Simulation summary

1. PdPTe in Cm, monoclinic: DFT-LDA unit-cell parameter a 6.905 Å, lattice parameter b 3.630 Å, cell parameter along the c axis 4.604 Å
2. PbBiFeTiO6 in Imm2, orthorhombic: r²SCAN unit-cell parameter a 5.386 Å, lattice parameter b 5.397 Å, cell parameter along the c axis 9.170 Å, calculated density 7.673 g/cm³, average nearest-neighbor distance 1.980 Å, average distance from Ti to its 5 nearest neighbors 1.925 Å
3. WPtPd in Imm2, under -1.2% of biaxial strain in the (001) plane (on the ordered crystal's own axes): GGA-PBEsol unit-cell parameter a 2.723 Å, lattice parameter b 3.874 Å, cell parameter along the c axis 8.276 Å
4. rutile magnesium difluoride in P42/mnm, tetragonal, oxygen-for-fluorine substitution (O_F), 1 in every 16 substituted: GGA-PBEsol unit-cell parameter a 4.655 Å, cell parameter along the c axis 3.066 Å, ⟨d⟩ from the doped site to its 3 NNs 2.037 Å, volumetric strain based on volume per atom 0.818 %